Simulation summary

DFT-LDA run on WSeTe, two-dimensional (2D) nanosheet finished: computed smallest direct gap = 1.283 eV
HSE run on PtSSe, two-dimensional (2D) nanosheet, 180°-twisted bilayer, Se-on-S stacking finished: computed smallest direct gap = 1.671 eV